DFT results

Crystal	Symmetry	System	Theory	Formation energy [eV]
Al3 Mn2	P4132, cubic	neutral Al monovacancy, Al-rich	r²SCAN	1.32